Calculated properties

DFT (PBEsol) predicts that Cd5OTe4 [I-4m2] (at 1.5 GPa) has an average electron effective mass of 0.05 m_e.
PET-OMat-S (machine-learned potential) predicts that TaReGe [P-62m] has a bulk elastic modulus of 227 GPa.
DFT (PBEsol) gives Y2RePt3Si4 [P-4m2] a density of states within about 0.2 eV of the Fermi energy of 0.372 states/eV per atom.
DFT (PBEsol) predicts that Pt4NiCu3 [P4/mmm] has a magnetic moment per atom of 0.18 μB/atom.
DFT (r2SCAN) gives Bi2TaVO8 [P2/c] a mean atomic volume of 15.1 Å³/atom.
DFT (LDA) gives Co3Ag4Cu [P2/m] a density of states within about 0.2 eV of the Fermi energy of 1.046 states/eV per atom, a degree of spin polarisation around E_F of -67.34 % and a maximum spin magnetic moment on a single atom of 1.741 μB.
AM05 gives ordered Ge1.5Si1.5N4 [R3] a computed band-gap energy of 3.11 eV.
WC gives PtAgCuAl [Pmmm] a density of states within about 0.2 eV of the Fermi energy of 0.377 states/eV per atom and an average Fermi velocity of 6.994 10⁵ m/s.
MS2 gives FePb [P6/mmm] a magnetic moment per atom of 1.20 μB/atom.
MACE-MPA-0 (machine-learned potential) gives NaTi2PbO6 [C2/c] (remark: without LO-TO splitting) a highest optical phonon frequency at Γ of 828 cm^-1.
PBEsol+DMFT gives V3FeAl2C2 [P3m1] (+2% biaxial strain in the (0001) plane) a long-time d-shell moment in the paramagnet (maximum over sites) of 1.007 μB, a maximum equal-time d-shell moment of 1.945 μB and a quasiparticle mass enhancement of 1.898.
WC predicts that MgSnSe2 [P-6m2] has a density of states within about 0.2 eV of the Fermi energy of 0.049 states/eV per atom.